InTe [P63/mmc], neutral In vacancy, 32-atom cell, Te-rich / PET-OMat-S+D3(BJ) (machine-learned potential) / formation energy E_f: 1.34 eV
Mg₂Sn, (111)-oriented film, roughly 12 Å in thickness, outermost Mg sites occupied by Ca / DFT (PBE) / E_vac − E_VBM: 1.96 eV